First-principles data

Cs4(SO4)Te (Pmc2_1) was studied in DFT-HSE06, where its volume equals 30.6 Å³/atom.
Ba2GeSi3 (Pnma) was studied in DFT-r2SCAN, where its B0 equals 34 GPa.
Al5V5O20·H2O (P1) was studied in DFT-r2SCAN, where its net magnetization equals 0.00 μB per atom.
KMo2O4F5 (C2) was studied in HSE06+D3, where its net magnetization equals 0.00 μB per atom.